amorphous InGaZnO4, O atom (neighbours Ga at 1.92 Å (which has 4 O), Zn at 1.97 Å (4 O), In at 2.13 Å (5 O), Zn at 2.25 Å (5 O); 2.48 Å from the defect) at an O vacancy (charge 0; the missing O was bonded to 3 In and 1 Ga; nearest metals Ga at 1.8 Å, In at 2.0 Å, In at 2.3 Å, In at 2.6 Å and Ga at 3.6 Å), 1 eV broadening, energy scale calibrated to ZnO's measured peak; r2SCAN with a full core hole (remark: not checked against measurements; a learned potential made the glass; it may ionize in a larger cell); O K-edge XAS peak cross-section (1st of 3 peaks) 0.69 Mb; σ_peak (O K-edge, 2nd of 3 peaks) 1.04 Mb; σ_peak (O K-edge XAS, peak 3 of 3) 0.56 Mb